Simulation summary

Compound & Symmetry & Theory & Result \\
\hline
MgIr2O6 & P42/mnm & DFT-r2SCAN & largest atomic magnetic moment 0.38 Bohr magnetons; saturation magnetization 0.00 T; spin polarization ratio at the Fermi energy (absolute value) 0.0 %; min(E$_{non}$-FM) − E$_{FM}$ -11 meV per magnetic atom \\
ThMnN$_2$ & #152 & r²SCAN linear response & magnon bandwidth from linear-response theory 168 meV; Curie-Weiss temperature from linear response -1051 K; magnon velocity v$_m$ calculated by the linear-response method 57.4 km/s \\
Cr$_2$ZnTeSe$_3$ & #44 & DFT-r2SCAN & theoretical E$_{gap}$ 0.75 eV \\
KCuThS3 & Cmcm & DFT-r2SCAN & high-frequency dielectric constant ε$_∞$ (r2SCAN) 5.15 \\
Ni$_{11}$Sr$_4$O$_{25}$ & #2 & r²SCAN+rVV10 & ρ$_{calc}$ 5.08 g cm⁻³; ΔE vs. competing phases 49 meV per atom; cohesive energy of the solid 4.78 eV atom⁻¹; density of states at the Fermi energy 0.18 per eV per atom \\
TbRu2Ge2 & I4/mmm, no. 139 & DFT-PBE & ρ$_{calc}$ 9.34 g cm⁻³; ΔE vs. competing phases -70 meV per atom; density of states at the Fermi energy 0.54 per eV per atom \\
Ta2Nb2B3C & Cmcm & DFT-PBE & ΔH$_f$ -0.73 eV atom⁻¹ \\
GaCo$_3$ & #221 & DFT-r2SCAN & average volume per atom 11.6 Å³/atom \\
Mn$_2$Cs$_7$F$_{11}$ & #139 & r²SCAN+U & ΔH$_f$ -2.96 eV atom⁻¹ \\
RuCrBr$_6$ & #189 & r²SCAN+U+rVV10 & ρ$_{calc}$ 4.82 g cm⁻³; ΔE vs. competing phases 22 meV per atom \\
BeRb$_3$Cl$_5$ & #225 & r²SCAN+rVV10 & bulk modulus K 16 GPa \\
Ge2SiO6 & Pmc21 & r²SCAN+rVV10 & ΔE vs. competing phases 126 meV per atom \\
Li$_4$NaNBr$_2$ & #166 & DFT-r2SCAN & average volume per atom 16.5 Å³/atom \\
RbCr2AsSe2 & P-6m2 & r²SCAN+rVV10 & average volume per atom 21.8 Å³/atom \\
TcNiO$_3$ & #161 & r²SCAN+rVV10 & net spin moment 0.00 Bohr magnetons per atom \\
CrKTe$_2$ & #164 & DFT-PBE & ΔH$_f$ -0.56 eV atom⁻¹ \\